CaIrGeSn (Cmc21), under an applied pressure of 2 GPa; DFT-r2SCAN; volume: 20 Å³/atom
CaZr4N5 (I4/m); optB88-vdW; computed band gap: 0.0 eV
LiCrS2 (C2/m), under an applied pressure of 1.5 GPa; DFT-PBEsol; lattice constant a: 5.789 Å; lattice constant b: 3.429 Å; lattice constant c: 5.930 Å; density: 3.472 g/cm³; mean distance to the nearest neighbour: 2.409 Å; shortest distance from Li to its first shell of neighbours: 2.524 Å [measured: LiCrS2 (ordered NiAs type, P-3m1) at ambient pressure: density 3.26 g/cm³ (X-ray density, X-ray diffraction)]
VMoP2 (P3m1); v2-sregTM; density of states within about 0.4 eV of the Fermi level: 0.513 states/eV per atom
Mg2MoO4 (C2/c); DFT-r2SCAN; magnetic moment: 0.3 μB/atom
CsRbHg4As2 (Pmm2); PBEsol0 (remark: doubtful); computed band gap: 0.2 eV
W4S3Se5 (Pm), (001) plane strained biaxially by +1.6%; GFN1-xTB (tight binding); electron effective mass: 0.68 m_e
C4H6I2N2Zn (Cmcm), under an applied pressure of 2 GPa; PBEsol+D3(BJ); computed band gap: 3.6 eV
barium chromate(V) (R-3m); r2SCAN+SOC; magnetic moment: 0.2 μB/atom
MoRuCo (P63/mmc); DFT-r2SCAN; volume: 13 Å³/atom
TiCrAs2 (Pmc21); DFT-PBEsol; magnetic moment: 0.5 μB/atom
CdZn2STe2 (C222); MACE-MPA-0 (machine-learned potential); bulk modulus: 53 GPa